1. rhombohedral GeIn2S2Te2 (space group R3m, No. 160), on the lattice of SnIn2S2Te2: DFT (PBEsol) mean density of states in a window of roughly ±0.2 eV centred on EF 0.291 states/eV per atom
2. trigonal C4NbSiV2 (space group P3m1, No. 156): DFT (PBEsol) mean density of states in a window of roughly ±0.2 eV centred on EF 0.609 states/eV per atom, Voigt–Reuss–Hill shear modulus 77.76 GPa, Young's modulus (Voigt–Reuss–Hill average) 207.9 GPa, C11 336.1 GPa, C12 148.4 GPa, C13 149.1 GPa